Simulation summary

[hybrid DFT (HSE06)] In3N2P (P3m1), +3% strain applied along the [11-20] axis: volume = 18.6 Å³/atom
[DD-PBE0] BeCdO2 (I-42d), -1% uniaxial strain along [100]: calculated smallest direct gap = 3.330 eV
[DFT-PBEsol] Zn2SSe (P3m1), +1.5% strain applied along the [0001] axis: energy relative to the unstrained cell = 1.375 meV/atom, uniaxial stress, positive in tension = 1.735 GPa
[DFT-PBEsol] ZrRhPt (P63/mmc): calculated band gap = 0.00 eV